Formula & Case & Theory & Remark & E$_{TS}$ − E(gas-phase reactant) [eV] \\
\hline
reaction Rh(CH2CHCHCH2)(Cp)* → Rh(CH2CHCHCH)(Cp)* + H* on Rh(111) precovered with 7.6 CO per nm² & cell cross-section 1.57 nm^2 & r²SCAN+rVV10//rev-vdW-DF2 & the same calculation in rev-vdW-DF2 missed its lab check on clean surfaces' barriers; only an estimate, as no saddle converged; the slab's lower magnetic state isn't used & -2.13 \\